Calculated properties

Formula & Space group & Method & Net magnetic moment [μB/atom] \\
\hline
monoclinic Sb1 Se2 Tl1 & C2/c, #15 & r²SCAN & 0.0 \\
cubic Sc$_{2}$RuIn intermetallic & Fm$\bar{3}$m, #225 & r²SCAN & 0.0 \\
trigonal Al1 Ca1 H1 Si1 & P3m1, #156 & r2SCAN+rVV10 & 0.0 \\
monoclinic Ca$_{5}$P$_{8}$ (calcium phosphide) & C2/m, #12 & r²SCAN & 0.0 \\
tetragonal Cs3 H3 S2 & P4/mmm, #123 & r2SCAN+rVV10 & 0.0 \\
monoclinic Ca$_{2}$ZnBr$_{6}$ (calcium zinc bromide) & Cm, #8 & r2SCAN+rVV10 & 0.0 \\
rhombohedral ScCl$_{3}$ (scandium chloride) & R$\bar{3}$, #148 & r²SCAN & 0.0 \\
orthorhombic Na$_{2}$BeTe$_{2}$ (sodium beryllium telluride) & Ibam, #72 & r2SCAN+rVV10 & 0.0 \\
Cs2SiOS2 & C2/m & r2SCAN+rVV10 & 0.0 \\
Ru2FeHf & Fm-3m, No. 225 & r²SCAN & 1.1 \\
alpha-ZrNCl & Pmmn, #59 & r2SCAN+rVV10 & 0.0 \\
monoclinic LiCu$_{3}$Se$_{2}$ (lithium copper selenide) & C2/m, #12 & r2SCAN+rVV10 & 0.0 \\
monoclinic Ca8 F12 O40 Si19 & P2, #3 & r²SCAN & 0.0 \\
orthorhombic ordered K$_{0.5}$Na$_{1.5}$BeI$_{4}$ & Pmc2$_{1}$, #26 & r2SCAN+rVV10 & 0.0 \\
orthorhombic LiInGa intermetallic & Cmcm, #63 & r²SCAN & 0.0 \\
rhombohedral S2 Se1 Zn3 & R3m, #160 & r²SCAN & 0.0 \\
rhombohedral PbTiO$_{3}$ (lead titanium oxide) & R3m, #160 & r²SCAN & 0.0 \\
hexagonal LiBa$_{5}$Au intermetallic & P$\bar{6}$m2, #187 & r²SCAN & 0.0 \\
LiCa2NpO6 & P21/c & r²SCAN & 0.0 \\
tetragonal KHfTiN$_{3}$ (potassium hafnium titanium nitride) & I4mm, #107 & r²SCAN & 0.0 \\
Mo2Be2C3 & P63/mmc & r²SCAN & 0.0 \\
BaAu4Sn12 & Im-3 & r²SCAN & 0.0 \\
rhombohedral RaNbO$_{3}$ (radium niobium oxide) & R$\bar{3}$m, #166 & r²SCAN & 0.1 \\
tetragonal Cs$_{2}$BaF$_{4}$ (cesium barium fluoride) & I$\bar{4}$2d, #122 & r²SCAN & 0.0 \\